According to r²SCAN+U shifted to the HSE06 gap, FrMn(HSO₄)(SO₄)·2H₂O (#1) has a principal refractive index at 589 nm (axis inclined 24° to c) of 1.55, a principal refractive index at 589 nm (41° from a) of 1.57 and a refractive index for 589 nm light polarised at an angle of 51° to the b-axis of 1.58.